DFT results

orthorhombic CaNb₂O₄ (Pmma) by DFT-HSE06 => calculated band gap 2.0 eV
monoclinic molybdenum dioxide (P2₁/c) by DFT-HSE06 => calculated band gap 0.0 eV
Ba8Sr8Ca7MgMo8O48 (F-43m) by DFT-r2SCAN => calculated band gap 2.4 eV
tetragonal Cu₁₆ZnGeB₁₄Se₃₂ (I4̄), no spin by r2SCANh => calculated band gap 1.6 eV
tetragonal LiCuIn₂Te₄ (I4̄) by HSE06+D3 => calculated band gap 1.8 eV
monoclinic sodium yttrium pyrophosphate (P2₁/m) by DD-RSH-CAM with spin-orbit coupling => calculated band gap 9.7 eV
CuGaTeS (Cc) by DFT-HSE06 => calculated band gap 1.6 eV
Zn4Si2O7(OH)2·H2O (Imm2) by DD-r2SCANH with spin-orbit coupling => calculated band gap 7.5 eV
LiNbO3-type ZnTiO3 (R3c) by DFT-HSE06 => calculated band gap 4.6 eV; vs experiment: ZnTiO3 (R-3): band gap = 3.1 eV
Ca5Sb2Te2 (Cmce) by G0W0 with spin-orbit coupling => calculated band gap 1.5 eV
hexagonal CaCd₇O₈ (P6̄m2) by DFT-HSE06 => calculated band gap 1.3 eV
anhydrous carnotite (KUVO₆) by DFT-HSE06 => calculated band gap 3.9 eV
cubic Sc₃TlN (Pm3̄m) by r2SCAN+rVV10 => calculated band gap 0.0 eV
triclinic ordered Hf₀.₇₅Zr₀.₂₅O₂ (P1̄) by DFT-r2SCAN => calculated band gap 4.4 eV
tetragonal Ag₂HgSiTe₄ (I4̄2m) by HSE06+D3 => calculated band gap 0.8 eV
ThZn11 (I41/amd) by DFT-r2SCAN => calculated band gap 0.0 eV